[r2SCAN+rVV10] Sr₂GaBiSb in Pmmn: Ga 4s electron count per atom (filled states) = 1.4, Ga 4s-band center vs. E_F (occupied states) = -6.57 eV, Ga 4p electron count per atom (filled states) = 2.2, Bi 6s electron count per atom (filled states) = 1.7, Bi 6s-band center vs. E_F (occupied states) = -11.03 eV, Bi 6p electron count per atom (filled states) = 4.0